Computed values

TiTaB3(001) slab [Cmcm], 6.1 Å thick film by HSE06 => calculated band-gap energy 0.00 eV